Computed values

MnP-type PtGe (Pnma) by r²SCAN → energy of the cheapest swap of two unlike atoms 2.38 eV